Simulation summary

When (1-ethyl-1,4-cyclohexadiene)(ethylbenzene)ruthenium adsorbed on a full inhibitor layer of butylphosphonic acid (bound by BuPO3H2 → PC4H10O3* + ½ H2; 5.6 per nm²), less one molecule per cell, on clean TiN(100) surface (supercell area of 1.78 nm²) is calculated with transition-state theory on optB88-vdW//r2SCAN+rVV10 (remark: not checked against measurements; its electronic state is in doubt; with estimated vibrations), the common logarithm of k_des in s⁻¹ for the molecularly adsorbed species leaving intact at 150 °C is 11.1 and the common logarithm of k_des in s⁻¹ for the molecularly adsorbed species leaving intact at 250 °C is 12.7.

We ran r2SCAN+rVV10//rev-vdW-DF2 on HBr surface species on an Al3Ti(110) slab with aluminum termination (remark: the same calculation in rev-vdW-DF2 missed its lab check on binding energies) and found that its harmonic free energy of adsorption at 10 Pa and 200 °C is 0.73 eV, its harmonic free energy of adsorption at 10 Pa and 300 °C is 0.93 eV and its harmonic free energy of adsorption at 10 Pa and 400 °C is 1.13 eV.

When the reaction HI(g) → I(surface) + 1/2 H2(g) on I adsorbed on clean Ag(111), coverage 4.6 nm⁻² (cell area 0.86 nm²) is calculated with r2SCAN+rVV10 (remark: this method missed its lab check), the mean energy change of the reaction on going from zero to this coverage is -1.83 eV.

We ran LAK ΔSCF on r2SCAN geometries on an O atom (of a hydroxyl; neighbours Zn at 2.03 Å (which has 4 O), Zn at 2.08 Å (4 O), In at 2.28 Å (6 O); H at 0.996 Å; 1.0 Å from the defect) at interstitial H (charge +1; as a hydroxyl; nearest metals Zn at 2.3 Å, Zn at 2.6 Å, In at 2.6 Å, In at 2.6 Å and Ga at 2.8 Å) in a-In–Ga–Zn–O with cation ratio In:Ga:Zn = 5:1:3 (remark: a learned potential made the glass; without the cell's charged background, about 0.2 eV higher per unit of positive charge) and found that its O 1s core-level binding energy shift relative to the O average in the defect-free film is 1.52 eV.

When (Zn, Si)-codoped w-AlN with Zn on 8.33% and Si on 8.33% of cation sites (biaxially strained (+2%) (0001) film, single Al40Zn4Si4N48 SQS, coherent polarization reversal through the layered hexagonal phase) is calculated with LDA (remark: the same calculation in r2SCAN+rVV10 missed its lab check; real films switch at far lower fields), the intrinsic Ec from the steepest slope of the path (forward) is 28.2 MV/cm and the homogeneous-switching coercive field from the path's steepest slope, backward is 28.8 MV/cm.

When a free-standing (-111) film of 6 cation layers cut from monoclinic (P21/c) HfO2 (2×1 cell, bare, doped with 1 Si for Hf per 87 Å² cell, dopants in the outermost cation layer) is calculated with LDA on r2SCAN+rVV10 geometries (remark: not checked against measurements), the energy of solution of silicon from α-cristobalite, releasing monoclinic HfO2 is 0.884 eV per Si and the doping-induced change in the vacuum level difference (dopant-side surface minus opposite surface) is 0.41 eV.

When randomly distributed substitutional Al on Au sites in AuAl (P21/m) (Au-site fraction 12%, overall site fraction 6.0/100) is calculated with PBEsol (remark: the perfect host distorts too; a cell changed shape, which a film might not allow), the typical nearest-neighbour Au–Au separation is 2.89 angstrom, the typical distance d(Au–Al) to the closest Al atom is 2.57 angstrom and the typical nearest-neighbour Al–Al separation is 2.83 angstrom.

We ran RPBE on a 4-atom In cluster on bare NiSi(010), in the setting Pnma, whose b is the shortest axis (unreacted with the surface) (remark: the same calculation in r2SCAN+rVV10 missed its lab check; a larger cell may hold a lower, longer shape; the thin slab distorts; the surface is metastable, as it has a lower form) and found that its energy of the heaped or upright form less the flat-lying form is 0.85 eV.

We ran transition-state theory on optB88-vdW//r2SCAN+rVV10 on the reaction MoCl5 → MoCl4* + Cl* on amorphous HfO2 with 6.7 OH per nm² (1.19 nm² cell, gas at 10 Pa) (remark: r2SCAN+rVV10 missed its lab check on sticking probabilities; includes a rearrangement of the surface; one patch of a glass that a learned potential made; other bonds change too) and found that its Arrhenius activation energy of the surface reaction starting from the adsorbed state at 250 °C is 0.34 eV and its base-10 logarithm of the unimolecular rate constant from the adsorbed state in s⁻¹ at 250 °C is 8.7.

When CH2NCH2* on Si-terminated t-WSi2(112) is calculated with rev-vdW-DF2, the net charge of the adsorbed species by Bader analysis is -1.86 e, the work function change upon adsorption at one adsorbate per 1.24 nm² is -0.42 eV and the largest harmonic frequency of the adsorbed species is 2962 cm^-1.

When aqueous-phase [Cr(NH3)4(H2O)2]3+ (octahedral, S = 3/2) is calculated with ωB97M-V/SMD//B3LYP-D4 with no outer waters, the IAO partial charge of Cr is 1.52 e, the average net charge per ammonia ligand from IAO population analysis is 0.27 e, the average intrinsic atomic orbital (IAO) charge per coordinated water molecule is 0.19 e, the IAO charge on the most positive H is 0.450 e and the integrated spin density on Cr is 3.07.

We ran PBEsol on the band of the symmetric N-H stretch of hydrogen-bonded NH2 bonded to two Si (one mode per cell) at the reacting site after the step N-MoCl4* + NH3 → N-MoCl3(NH2)* + HCl (earlier: MoCl5 binds at N-H and loses Cl as HCl; one surface proton had also moved) on (0001) face of beta-Si3N4 carrying 6.0 NH2 sites and 6.0 NH sites per nm² (simulation cell of 1.5 nm²) (remark: such values missed their lab check in r2SCAN+rVV10; the product may have lower forms) and found that its harmonic wavenumber is 2709 cm^-1.

We ran HSE06 on r2SCAN geometries on an O atom (neighbours Ga at 1.85 Å (which has 3 O), Ga at 1.89 Å (5 O), Ga at 1.99 Å (5 O); 5.03 Å from the defect) at an O vacancy holding two H (charge +1; as one H on metal and a hydroxyl; the missing O was bonded to 3 Ga; nearest metals Ga at 2.0 Å, Ga at 2.2 Å, Ga at 2.6 Å, Ga at 2.7 Å and Ga at 2.9 Å) in glassy Ga2O3 (remark: not checked against measurements; a learned potential made the glass; this form is never the stable one in HSE06) and found that its contact hyperfine parameter for O-17 is -65.5 MHz, its principal ¹⁷O hyperfine coupling constant of smallest magnitude is -55.3 MHz, its ¹⁷O hyperfine coupling Ayy (intermediate-magnitude principal value) is -56.3 MHz and its principal ¹⁷O HFCC (largest in magnitude) is -84.8 MHz.

We ran optB86b-vdW on r2SCAN geometries on Ti diffusion via vacancies in TaN (P-6m2) (substituting for Ta, as a complex with a vacant Ta site) (remark: not checked against measurements; a lower path may be missing; activation energies built on it missed their lab check) and found that its activation energy for migration within the (001) plane is 3.57 eV and its highest saddle-point energy for solute jumps, relative to the most stable solute–vacancy pair is 2.74 eV.

We ran r2SCAN+rVV10 on an inhibitor layer of trimethoxy(phenyl)silane (bound by SiPh(OMe)3 + H* → SiC8H11O2* + CH4O) on amorphous SiO2 with 4.1 OH per 100 Å² of surface (supercell area of 1.45 nm²) (remark: this method missed its lab check on layers' densities and losses; one patch of a glass that a learned potential made; the slab has a lower form; this layer may not form) and found that its reaction energy per molecule for raising the grafting density from 0 to 0.7 nm⁻² is -0.96 eV, its reaction energy per molecule for raising the grafting density from 0.7 to 1.4 nm⁻² is -0.66 eV, its reaction energy per molecule for raising the grafting density from 1.4 to 2.1 nm⁻² is -0.70 eV and its reaction energy per molecule for raising the grafting density from 2.1 to 2.8 nm⁻² is -0.17 eV.

We ran HSE06 on a Ge dangling bond bonded to two Si atoms and one Ge atom near the interface between SiO2 and fully relaxed Si0.25Ge0.75(001) (0.9 Å into the Si0.25Ge0.75 from interface 1, total charge 0, reaction: Ge-H → bare Ge + H in a nearby bond) (remark: one path at one site in one model; the products have a lower arrangement; this method missed its lab check) and found that its activation energy of the reverse reaction is 0.36 eV and its reaction energy (negative = exothermic) is 1.84 eV.

When the surface reaction TiF4(ads) + H(ads) → TiF3(ads) + HF(ads) on γ-TiAl(110), Al-terminated is calculated with r2SCAN+rVV10//rev-vdW-DF2 (remark: this method puts whole depositions too far uphill; the energy of spin polarization is rev-vdW-DF2's; the slab's lower magnetic state isn't used), the reaction energy with each species adsorbed separately is 2.87 eV.

We ran HSE06-D3(BJ)//r2SCAN+rVV10 on the etch step Br2(g) → Br (on 1 O) + Br (on 1 Ti) (Br2 breaking its Br-Br bond) on clean (101) face of anatase-phase TiO2 (in-plane cell area of 1.16 nm²) (remark: not checked against measurements) and found that its E_ads = E(surface + reactant) − E(surface) − E(reactant) is -0.61 eV and its reaction energy from separated reactants to product is 0.19 eV.

We ran HSE06 on the Si_i–Ge_Si pair in Si (charge +1, spin 1/2, about Cs symmetry, nucleus: Si with 4 Si at 2.35 to 2.46 Å and 1 Ge at 2.43 Å, 2.42 Å from the atom with the most spin) (remark: this charge is never the stable one; the isotropic part lacks core polarization) and found that its isotropic part of the ²⁹Si hyperfine tensor is -43.9 MHz and its anisotropic ²⁹Si hyperfine constant b (A∥ = a + 2b) is -2.57 MHz.

When the Σ3 (111) symmetric tilt grain boundary about the [1-10] axis in CsCl-type NiAl, with Mn substituting for Al (solute coverage 7.04 atoms/nm²) is calculated with PBEsol + Landauer transport (remark: the same calculation in r2SCAN missed its lab check on pure metals' clean boundaries; what a magnetic solute adds depends strongly on the functional; may not be converged), the additional specific resistance due to the solute is 0.705 fΩ m², the RA is 1.38 fΩ m², the R̄ is 60.0 % and the areal Landauer conductance is 0.4337 ×10¹⁵ S/m².

When GaAs (F-43m) (tensile axis ∥ [221], all other σij = 0) is calculated with RPBE (remark: the same calculation in r2SCAN missed its lab check), the ideal tensile strength (ITS, first local maximum in true stress) is 9.74 GPa.

We ran r²SCAN on Si at the coincidence interface of Rh(111) with Si-terminated 3C-SiC(111) (interfacial solute density of one atom per 0.75 nm², 4:3 surface cells in coincidence at 30°, SiC side strained by 0.7% and 0.7%) (remark: not checked against measurements; an idealized interface, with no sites tried inside the SiC; the conductor would break within itself first; includes a transfer of charge that parted faces wouldn't have) and found that its free-surface segregation energy of a substitutional solute in bulk rhodium, segregated to the SiC fracture surface (negative if bound) is 0.45 eV.

We ran harmonic transition-state theory on rev-vdW-DF2 on the reaction NbI5* + H* → NbI4* + HI* on Si-terminated NbSi2(10-12) (remark: this method missed its lab check on barriers; the surface itself rearranges; further bonds break past the saddle) and found that its log10 of the reverse rate coefficient in s⁻¹ per surface site at 300 °C, for unit coverages of the reacting species is 3.3.

When the Fe(CO) + Cl⁺ + 2e⁻ channel in the electron ionization of gas-phase FeCl(CO) is calculated with CCSD(T)//ωB97X-D3(BJ) (remark: not checked against measurements; a ground state's spin is unsure), the thermochemical threshold at 0 K is 17.83 eV.

We ran harmonic transition-state theory on r2SCAN+rVV10//rev-vdW-DF2 on the reaction RuCp2* → Ru(Cp)* + (Cp)* on Ru(0001) (remark: the same calculation in rev-vdW-DF2 missed its lab check on barriers; the saddle is mainly another motion than the bond's breaking) and found that its log10(k1/s⁻¹), forward step, T = 200 °C is 0.2, its log10(k1/s⁻¹), forward step, T = 300 °C is 2.4, its log10(k1/s⁻¹), forward step, T = 400 °C is 3.9, its log10 of the reverse rate coefficient in s⁻¹ per surface site at 300 °C, for unit coverages of the reacting species is -19.5 and its log10 of the reactive uptake coefficient per gas-surface collision at T = 300 °C is -0.9.

We ran r2SCAN+rVV10//rev-vdW-DF2 on H2O adsorbed on the Ni (111) facet (remark: the same calculation in rev-vdW-DF2 missed its lab check) and found that its surface binding energy of the adsorbate, Eb (negative if bound) is -0.59 eV.

When the Σ43 (335)[1-10] symmetric tilt grain boundary in CsCl-type IrAl is calculated with r2SCAN + Landauer transport (remark: this method missed its lab check on pure metals' clean boundaries; may not be converged), the RA is 3.93 fΩ m², the R̄ is 55.0 % and the areal Landauer conductance is 0.1397 ×10¹⁵ S/m².

We ran binary-encounter-Bethe (BEB) theory on Hartree-Fock orbitals with an ωB97M-V threshold on gaseous IrMeCl3 (name: trichloro(methyl)iridium) (remark: not checked against measurements; Hartree-Fock's electronic state may differ from DFT's) and found that its peak electron-impact TICS is 16.4 Å² and its E(σ_max) for electron-impact ionization is 76 eV.

When the bond-breaking step that turns adsorbed CH3CH2CH2CH3 into adsorbed CH3CH2CH2CH2 plus hydrogen adatom on Co/Si-terminated CoSi(100) is calculated with harmonic transition-state theory on rev-vdW-DF2 (remark: this method missed its lab check on barriers; the barrier may be too low, as DFT didn't follow the whole path), the log10(k1/s⁻¹), forward step, T = 200 °C is 4.9, the log10(k1/s⁻¹), forward step, T = 300 °C is 6.2, the log10(k1/s⁻¹), forward step, T = 400 °C is 7.1, the log10 of the reverse rate coefficient in s⁻¹ per surface site at 300 °C, for unit coverages of the reacting species is 7.2 and the log10 of the reactive uptake coefficient per gas-surface collision at T = 300 °C is -4.9.

We ran ωB97M-V//ωB97X-D3(BJ) on gas-phase ligand exchange between SiH2Cl2 and SiH3N(CH3)2 to form SiHCl2N(CH3)2 and SiH4 (remark: not checked against measurements; part of the path wasn't followed, so the barrier may be higher) and found that its enthalpy barrier at 298 K with respect to the free reactants on the singlet potential energy surface is 68.3 kJ/mol.

When the gas-phase oxidative addition Ru(tmm)(CO)2 + CH3CH2I → Ru(C2H5)(tmm)I(CO)2 (tmm: trimethylenemethane) is calculated with transition-state theory with Eckart tunneling on ωB97M-V//ωB97X-D3(BJ) (remark: this method missed its lab check on rates; may be far slower at low pressure; backside and radical paths weren't searched), the log₁₀ reaction probability per collision (100 °C, high-pressure limit) is -14.7, the log₁₀ reaction probability per collision (200 °C, high-pressure limit) is -12.9, the log₁₀ reaction probability per collision (300 °C, high-pressure limit) is -11.7 and the log₁₀ reaction probability per collision (400 °C, high-pressure limit) is -10.8.

When the third transition state in the aqueous cleavage of the Ge-Ge bond of Ge(GeH3)(OH)2-GeH3 (a cluster model of germanium) by water (helped by ethylenediamine) (3 further explicit waters, etchant at 1 mol/L, associative path; at this point: H transfer) is calculated with ωB97M-V/SMD//B3LYP-D4, the IAO charge on the central Ge atom is 1.32 e and the IAO partial charge of the leaving germanium atom is -0.09 e.